Computed values

Task: estimate the DFT-PBE result for a (010)-oriented surface of In4Sn (C2/m, No. 12) (3.6 Å thick film).
Answer: surface energy 0.39 J/m²